Q: What does r2SCAN+rVV10 give for Nd6CuW2O13Cl5 (P-1)?
A: The formation energy is -3.04 eV/atom.

Task: estimate the r2SCAN result for Al1 Fe2 H1 Ru2 Si1 Ti2 (Pmmm).
Answer: volume 11.7 Å³/atom

Task: estimate the r2SCAN result for B2 Ba2 O5 (Pbcn).
Answer: elongation of the equilibrium shape 1.01, flatness of the equilibrium shape 1.05, share of the equilibrium shape on its main form of face 26 %, mean surface energy of the equilibrium shape 0.67 J/m², formation energy of a 5 nm particle -2.881 eV per atom and sphericity of the equilibrium shape 0.93

Q: What does r2SCAN+rVV10 give for F3 O3 Tc1 Zn1 (R3)?
A: The bulk modulus is 40 GPa.

Q: What does r2SCAN give for Hf5 Li2 N8 Sc2 (P-3m1)?
A: The mean surface energy of the equilibrium shape is 0.78 J/m², the share of the equilibrium shape on its main form of face is 64 %, the flatness of the equilibrium shape is 4.46, the elongation of the equilibrium shape is 1, the sphericity of the equilibrium shape is 0.60 and the formation energy of a 5 nm particle is -1.727 eV per atom.

Task: estimate the r2SCAN result for the (011) facet of Al2 O6 W1 (Pnma).
Answer: surface energy 1.01 J/m2

Q: What does r2SCAN give for the (001) facet of Nb5 S4 Si2 (I4/mcm)?
A: The work function is 5.78 eV.

Task: estimate the r2SCAN+rVV10 result for the (10-14) surface of BaB2O4 (R3c).
Answer: surface energy 0.57 J/m2

Task: estimate the r2SCAN result for Ca14 Na1 O32 Ru1 (C2/m).
Answer: bulk modulus 95 GPa

Task: estimate the r2SCAN+rVV10 result for Ca2 S4 Sn1 (Cmmm).
Answer: density 3.12 g/cm³, energy above competing phases 30 meV/atom and cohesive energy 4.48 eV/atom
Measurements on Ca2 S4 Sn1 (orthorhombic, Pnma) find a density of 2.9256 g/cm³ (calculated from X-ray cell).

Task: estimate the r2SCAN+rVV10 result for O6 S1 U1 (C2/c).
Answer: net magnetic moment 0.00 μB/atom

Task: estimate the HSE06 result for Be1 Ge1 O3 (R-3c).
Answer: volume 8.2 Å³/atom

Q: What does r2SCAN+rVV10 give for La2 S3 (Ia-3)?
A: The elongation of the equilibrium shape is 1, the flatness of the equilibrium shape is 1, the mean surface energy of the equilibrium shape is 0.60 J/m² and the formation energy of a 5 nm particle is -2.305 eV per atom.

Task: estimate the r2SCAN+U result for Al1 Cr1 Mo1 O6 (P4₂nm).
Answer: density 5.02 g/cm³ and energy above competing phases 33 meV/atom

Task: estimate the r2SCAN+rVV10 result for Ag2In2GeSe6 (Cc).
Answer: density 5.73 g/cm³, energy above competing phases 7 meV/atom and cohesive energy 3.34 eV/atom

Task: estimate the r2SCAN result for C1 Sc1 Y1 (F-43m).
Answer: density 3.93 g/cm³, energy above competing phases 38 meV/atom, cohesive energy 5.71 eV/atom and states at Fermi level 0.54 per eV per atom

Q: What does r2SCAN give for Ge1 La3 Se2 (Immm)?
A: The shear modulus is 39 GPa and the Young's modulus is 98 GPa.

Task: estimate the HSE06 result for Mg(OH)F (P-3m1).
Answer: computed least direct gap 7.15 eV

Q: What does r2SCAN give for MoSeS (P-6m2) (temperature: 300, doping: 20)?
A: The complexity factor with 10²⁰ electrons per cm³ at 300 K is 2.3, the ratio of the best axis's peak power factor with electrons at 300 K to the worst axis's at that doping is 1000, the complexity factor with 10²⁰ holes per cm³ at 300 K is 1.5 and the ratio of the best axis's peak power factor with holes at 300 K to the worst axis's at that doping is 3.2.

Q: What does r2SCAN give for Ni4 Pb1 Ta1 (Cmcm)?
A: The density is 11.15 g/cm³, the energy above competing phases is 38 meV/atom, the cohesive energy is 5.09 eV/atom and the states at Fermi level is 0.31 per eV per atom.

Task: estimate the r2SCAN result for Nb1 Tc2 Ti2 (R-3m).
Answer: density 8.17 g/cm³, energy above competing phases 10 meV/atom, cohesive energy 6.08 eV/atom and states at Fermi level 0.58 per eV per atom

Q: What does r2SCAN give for H in an interstitial position in Cu1 Ir1 Ni6 (P-6m2)?
A: The binding energy of one added H atom is -0.11 eV, the volume that one added H atom takes up is 2.0 Å³, the change of the cell's net moment with one H atom added is -0.48 μB and the net moment lost on adding one H atom is 0.48 μB.

Task: estimate the r2SCAN result for As1 Br2 La8 Sb1 Sc8 Se20 (P1).
Answer: volume 26.4 Å³/atom

Q: What does r2SCAN+rVV10 give for the (010) facet of Bi2 S3 (P2₁/c)?
A: The ionization energy is 5.43 eV.